{"formula": "monoclinic HfO2", "sg": "P21/c", "case": "interstitial Ta, net spin 1 μB at charge +4 and 0 μB at charge +3", "xc": "HISS", "remark": "the spin is unsure; an unsure charge correction; such values missed their lab check", "vertical emission energy if radiative (electron capture at charge +4) [eV]": 2.05, "vertical photoionization energy (electron release from charge +3) [eV]": 3.71}